We ran PET-OMAD-S (machine-learned potential) on Ba4Sr6PdPt (#12) and found that its S-wave velocity of the polycrystalline material is 1.505 km/s and its θD from elastic constants is 137.1 K.
We ran DFT (PBEsol) on La4Se5S (#2) and found that its S-wave velocity of the polycrystalline material is 1.895 km/s and its θD from elastic constants is 197.4 K.